tungstenite (S₂W) (P6₃/mmc), Ba replacing W / r2SCAN+rVV10 / nearest-neighbour Ba–S distance, charge state +1 2.62 angstrom / off-center displacement of Ba (charge state +1) 0.99 angstrom